DFT results

With r²SCAN+rVV10, we obtain for the reaction Ru(tmm)(CO)3 → Ru(tmm)(CO)2* + CO (Ru(tmm)(CO)3 = tricarbonyl(trimethylenemethane)ruthenium) at a full inhibitor layer of aniline (bound by aniline → C6H6N* + H*; 1.7 per nm²) on clean, unfunctionalized surface of amorphous HfO$_2$ (1.19 nm² surface unit cell) (remark: not checked against measurements; an unconfirmed saddle; one patch of a glass that a learned potential made) a transition-state energy (relative to the separated reactants) of 1.17 eV, an activation barrier (from the adsorbed state) of 1.94 eV and a shift of the transition-state energy by the inhibitor (inhibited less uninhibited surface, each at its best site) of 1.03 eV.
With transition-state theory on optB88-vdW//r²SCAN+rVV10, we obtain for the reaction CoCp(CO)2 → Co(CO)2* + C5H5* (CoCp(CO)2 = dicarbonyl(cyclopentadienyl)cobalt) at a full inhibitor layer of aniline (bound by aniline → C6H6N* + ½ H2; 5.4 per nm²), less one molecule per cell, on bare Cu(111) surface (1.48 nm² supercell, gas pressure 10 Pa) (remark: not checked against measurements; a product has no bond to the surface, and might desorb; from a constrained structure, not a true saddle; the inhibitors move aside, over an unknown barrier; the product can fall back, so it assumes a further step that takes 1 s; with estimated vibrations) a log10 of the net rate per site in s⁻¹, ignoring competing reactions (150 °C) of -34.4, a log10 of the net rate per site in s⁻¹, ignoring competing reactions (250 °C) of -29.8 and a log10 of the net rate per site in s⁻¹, ignoring competing reactions (350 °C) of -27.1.
With r²SCAN+rVV10, we obtain for the reaction Mo(CO)3(cht·H)* + H2 → Mo(CO)2(cht·H)(H2)* + CO on methylated amorphous SiO2 (a model of SiOCH), with 2.8 Si-CH3 and 1.4 OH per nm², carrying the product of O-H* + Mo(cht)(CO)3 → O-Mo(CO)3(cht·H)* (1.45 nm² cell) (remark: one patch of a glass that a learned potential made; the precursor's own reaction is doubtful; the slab may have a lower form) a length of the new Mo-H bond in the product of 1.99 Å.
With r²SCAN+rVV10, we obtain for the reaction Ru(tmm)(CO)3 → C7H5O3Ru* + H* (by C-H scission, on the surface's metal atoms; Ru(tmm)(CO)3 = tricarbonyl(trimethylenemethane)ruthenium) on Mo(110), with half a layer of O in threefold hollows (2×1) (1.12 nm² cell) (remark: this method missed its lab check on barriers; a lower, reacted state exists; the saddle may be that of another motion) an activation barrier (from the adsorbed state) of 1.05 eV.
Calculations on the reaction WF6 → WF5* + F* at a full inhibitor layer of butanethiol (bound by BuSH → C4H9S* + ½ H2; 6.1 per nm²) on bare W(110) surface (1.48 nm² surface unit cell) with optB88-vdW//r²SCAN+rVV10 (remark: not checked against measurements; its electronic state is in doubt; the inhibitors move aside, over an unknown barrier; the top may be a constrained point on the way into the layer) yield a transition-state energy (relative to the separated reactants) of 2.25 eV and a shift of the transition-state energy by the inhibitor (inhibited less uninhibited surface, each at its best site) of 3.90 eV.
With transition-state theory on r²SCAN+rVV10, we obtain for bis(ethylcyclopentadienyl)ruthenium adsorbed on a full inhibitor layer of bis(dimethylamino)dimethylsilane (bound by SiMe2(NMe2)2 + H* → SiC4H12N* + C2H7N; 1.9 per nm²), less one molecule per cell, on OH-terminated disordered RuO$_2$ layer on Ru(0001) at 3.8 OH/nm², modelling native ruthenium oxide (1.57 nm² supercell, gas pressure 10 Pa) (remark: not checked against measurements; its electronic state is in doubt; one patch of a glass that a learned potential made; with estimated vibrations) a log10 of the equilibrium fractional coverage by the intact molecule, ignoring reactions (250 °C) of -6.9.
With transition-state theory on r²SCAN+rVV10, we obtain for tricarbonyl(trimethylenemethane)ruthenium adsorbed on a full inhibitor layer of (dimethylamino)trimethylsilane (bound by SiMe3(NMe2) → SiC4H12N* + CH3*; 1.1 per nm²) on uncovered WC(0001) terminated by W (0.88 nm² supercell, gas pressure 10 Pa) (remark: not checked against measurements; with estimated vibrations) a log10 of the equilibrium fractional coverage by the intact molecule, ignoring reactions (250 °C) of 0.0.
With optB88-vdW//r²SCAN+rVV10, we obtain for tricarbonyl(trimethylenemethane)ruthenium adsorbed on a full inhibitor layer of 3-hexyne (bound by hexyne + H* → C6H11*; 2.7 per nm²) on amorphous WO3 with 4.1 OH per nm² (a model of tungsten's native oxide) (1.46 nm² cell) (remark: not checked against measurements; one patch of a glass that a learned potential made) a molecular adsorption energy (negative if bound) of -0.88 eV.
Calculations on the reaction C2H3O2* + H2 → AcOH + H* at a full inhibitor layer of acetic acid (bound by AcOH → C2H3O2* + ½ H2; 6.8 per nm²) on bare Co(0001) surface (1.47 nm² supercell, gas pressure 10 Pa) with transition-state theory on optB88-vdW//r²SCAN+rVV10 (remark: r2SCAN+rVV10 missed its lab check on layers' densities and losses; other bonds change too) yield a Arrhenius activation energy of desorption of the gaseous product (250 °C) of 0.55 eV and a log10 of the rate constant of desorption of the gaseous product in s⁻¹ (250 °C) of 12.5.
Calculations on the reaction Ru(tmm)(CO)3 → C7H5O3Ru* + H* (by C-H scission; Ru(tmm)(CO)3 = tricarbonyl(trimethylenemethane)ruthenium) at a full inhibitor layer of acetone (bound by acetone → C3H5O* + ½ H2; 4.4 per nm²), less one molecule per cell, on bare Ru(0001) surface (1.57 nm² supercell, gas pressure 10 Pa) with transition-state theory on r²SCAN+rVV10 (remark: not checked against measurements; a lower path may exist; an unconfirmed saddle; no path to this product was searched; the inhibitors move aside, over an unknown barrier; with estimated vibrations) yield a log10 of the net rate per site in s⁻¹, ignoring competing reactions (150 °C) of -0.8, a log10 of the net rate per site in s⁻¹, ignoring competing reactions (250 °C) of -0.9 and a log10 of the net rate per site in s⁻¹, ignoring competing reactions (350 °C) of -0.9.
Calculations on the reaction [C6H5N]H* + MoO2Cl2 → [C6H5N]MoOCl2(OH)* at a full inhibitor layer of aniline (bound by aniline + OH* → C6H6N* + H2O; 3.6 per nm²) on Co native oxide surface model: wurtzite CoO(0001), 5.7 OH/nm², all bridging (1.40 nm² supercell, gas pressure 10 Pa) with transition-state theory on HSE06-D3(BJ)//r²SCAN+rVV10 (remark: not checked against measurements; an unconfirmed saddle; its electronic state is in doubt; other bonds change too; the product can fall back, so it assumes a further step that takes 1 s; with estimated vibrations) yield a log10 of the net rate per site in s⁻¹, ignoring competing reactions (250 °C) of -10.1, a log10 of the net rate per site in s⁻¹, ignoring competing reactions (400 °C) of -4.9 and a log10 of the net rate per site in s⁻¹, ignoring competing reactions (550 °C) of -4.0.
Calculations on the reaction ZrCl4 → ZrCl3* + Cl* at a full inhibitor layer of aniline (bound by aniline → C6H6N* + ½ H2; 4.5 per nm²) on TiN(100) (clean surface) (1.78 nm² surface unit cell) with optB88-vdW//r²SCAN+rVV10 (remark: not checked against measurements; other bonds change too; the inhibitors move aside, over an unknown barrier) yield a reaction energy (from the separated reactants to the adsorbed products) of 0.09 eV.